compound	symmetry	system	functional	result
Mg3CTe	Pm-3m	+2.4% biaxial strain in the (001) plane	DFT (LDA)	atomic volume 17.8 Å³/atom
HfSiO₄ (hafnium silicate)	Cmmm	-	DFT-HSE06	calculated minimum direct energy gap 3.600 eV
Y₂ScInN₄	R3m	biaxially strained by -1.2% in the (11-20) plane	DFT-PBEsol	lattice parameter a 3.328 Å; cell parameter along the c axis 31.84 Å; crystallographic density D_x 6.357 g cm⁻³; average nearest-neighbour interatomic distance 2.307 Å; minimum first-shell distance around N 2.242 Å; largest N–ligand distance in the first coordination shell 2.407 Å
Ru₄HgPb	P-6m2	-	MACE-MPA-0 (machine-learned potential)	formation energy per atom 0.74 eV per atom
α-silicon nitride	-	+1.5% biaxial (0001) strain at constant perpendicular cell length	DFT-PBEsol	average nearest-neighbour interatomic distance 1.746 Å; minimum first-shell distance around N 1.740 Å; largest N–ligand distance in the first coordination shell 1.766 Å
RuCoB	Fmmm	keeping the FeCoB lattice	DFT (LDA)	density of states within about 0.2 eV of the Fermi energy 1.142 states/eV per atom; near-E_F spin polarization -16.69 %; largest atomic spin magnetic moment 0.675 Bohr magnetons
InAlSb₂	P3m1	uniaxial [11-20] strain of +1%	DFT-r2SCAN	frequency of the lowest Γ-point optical mode (negative values denote imaginary frequencies) 39.79 1/cm
Mg₃Zn₃Ga₄N₈	C2	-	DFT-PBEsol	harmonic mean of the directional hole effective masses 0.403 m₀